Computed values

[HSE06] GaP3O9 (space group Cc): electronic contribution to the dielectric constant = 2.56, refractive index (RI) = 1.60, double refraction = 0.015, sub-bandgap reflectance = 0.053, αel = 12.7 Å³ per formula unit
[r²SCAN+rVV10] CdAlSbTe (space group R3m), T = 600 K: frequency at 50% cumulative lattice thermal conductivity for 100 nm grains = 55 cm-1, frequency at 90% cumulative lattice thermal conductivity for 100 nm grains = 98 cm-1